* In5GaAs2Sb4 in C2: r2SCAN+D3(BJ)-ATM+SOC cell volume per atom 31.3 A^3/atom
* orthorhombic Mo1 N2 Ta1 in Pmm2, #25: DFT-r2SCAN unit cell dimension a 2.862 Å, lattice constant b 2.903 Å, c 5.025 Å, D_calc 12.13 g cm⁻³, ⟨dNN⟩ 2.193 Å
* Zr2Co2FeNi in C2/m: DFT-PBEsol (remark: without LO-TO splitting) ω_max(Γ) 320 cm^-1
* MgCd2Zn3S6 in Cm: DFT (LDA) (remark: doubtful: it includes the strain energy of another functional's geometry) enthalpy of formation -0.88 eV atom⁻¹
* trigonal Al1 As3 In2 in P-3m1, #164: WC cell volume per atom 21.1 A^3/atom
* rhombohedral Al3 As5 B1 Ga1 in R3m, #160, (0001) in-plane biaxial strain of -0.75%: RS-DDH calculated bandgap 0.82 eV
* KFeO6Cl in P312: DFT-r2SCAN magnetization M 0.22 Bohr magnetons per atom
* tetragonal Al2 Co1 Mo1 Ni2 in I4/mmm, #139: DFT-r2SCAN (remark: doubtful) S-wave velocity of the polycrystalline material 3.587 km s⁻¹, Debye temperature from elastic constants 518.1 K
* rhombohedral Ga1 In3 N7 Sc3 in R3m, #160: MS-B86bl harmonic mean of the directional hole effective masses 0.462 m_e
* tetragonal C1 Ge4 Si5 in I-4m2, #119: DFT-r2SCAN enthalpy of formation 0.20 eV atom⁻¹
* orthorhombic Au1 Cl1 Rb2 in Cmcm, #63, uniaxial strain ∥ [010]: +1.2%: PET-OMAD-S (machine-learned potential) cell volume per atom 35.8 A^3/atom
* orthorhombic Au1 Cu1 La1 Pd1 in Pmmm, #47: PET-OMAD-S (machine-learned potential) cell volume per atom 19.3 A^3/atom
* orthorhombic Cs1 H1 O1 in Cmc2_1, #36, (001) in-plane biaxial strain of -1.5%: GW (G0W0@PBE) calculated bandgap 6.02 eV
* tetragonal Ag1 Pd1 Y2 in P4/mmm, #123: DFT-PBEsol enthalpy of formation -0.60 eV atom⁻¹
* rhombohedral sodium bismuth disulfide (NaBiS2) in R-3m, #166, in the CuBiS2 lattice: DFT-PBEsol (remark: without LO-TO splitting) ω_max(Γ) 527 cm^-1
* cubic B1 Ru3 Zr1 in Pm-3m, #221: DFT-r2SCAN λe-ph 0.224, electronic mean free path at T = 300 K 16.33 nm
* trigonal ordered Mg0.25Zn0.75S0.75Te0.25 in P3m1, #156: PET-OMAD-S+D3(BJ) (machine-learned potential) lowest optical-branch frequency at the BZ center (negative for an imaginary mode) 35.75 cm^-1, lattice thermal conductivity at 300 K, averaged over x, y and z 5.085 W m⁻¹ K⁻¹, lattice thermal conductivity perpendicular to the c axis at 300 K 6.180 W m⁻¹ K⁻¹, c-axis lattice thermal conductivity at 300 K 2.895 W m⁻¹ K⁻¹, isotropic average of the lattice thermal conductivity tensor at 300 K in the absence of isotopic disorder 5.285 W m⁻¹ K⁻¹
* orthorhombic thallium(I) orthovanadate (Tl3VO4) in Imm2, #44, uniaxial strain ∥ [100]: +0.75%: DFT-r2SCAN unit cell dimension a 5.924 Å, lattice constant b 8.211 Å, c 6.481 Å, D_calc 7.669 g cm⁻³, ⟨dNN⟩ 2.013 Å, shortest bond length from V to its first coordination sphere 1.706 Å
* SnMo3Se2Te6 in P3m1: r2SCAN+rVV10 enthalpy of formation -0.26 eV atom⁻¹
* orthorhombic Al1 As3 Ga1 In1 in C222_1, #20: DFT-r2SCAN unit cell dimension a 5.832 Å, lattice constant b 17.36 Å, c 5.816 Å, D_calc 4.920 g cm⁻³, ⟨dNN⟩ 2.488 Å
* orthorhombic Al2 Ga1 N3 in Immm, #71, uniaxial strain ∥ [010]: -0.8%: DFT-r2SCAN maximum first-shell Al–neighbour separation r_max 2.060 Å, mean strain normal to the load axis 0.247 %
* rhombohedral ordered SnS0.4Se0.4Te0.2 in R3m, #160, biaxially strained by +2.4% in the (10-10) plane, cell otherwise fixed: DFT-r2SCAN (remark: doubtful: the cells may differ in a second way, such as a distortion that only some of them made, so their differences needn't come from the stated change) ΔE vs. the undeformed cell 7.107 meV/atom
* rhombohedral Ge3 Si11 in R3m, #160, uniaxial strain ∥ [1-100]: +2.4%: DFT-PBEsol ΔE vs. the undeformed cell 5.538 meV/atom, stress along the uniaxial loading direction (positive for tension) 3.597 GPa
* tetragonal Hf1 N1 Ta2 in P4/nmm, #129: DFT-HSE06 lowest optical-branch frequency at the BZ center (negative for an imaginary mode) 75.70 cm^-1